First-principles data

C6H6 adsorbed on amorphous Si3N4 with 4.3 NH2 and 4.3 NH per nm² (1.16 nm² cell) was studied in r2SCAN+rVV10 (remark: one patch of a glass that a learned potential made; the slab has a lower form), where its shortest distance from the molecule's C to the surface's H equals 2.60 Å and its net Bader charge of the adsorbed molecule equals -0.01 e.

Within r2SCAN, off-center Cl on Ni's site in Ni3Si [Pm-3m] is found to have a relaxation volume (216-site supercell) of 11.2 Å³, a distance from the defect atom to the nearest Ni atom of 2.14 Å, a displacement of the Cl defect atom from the center of its site of 0.66 Å and a Bader charge of the Cl defect atom of -0.60 e.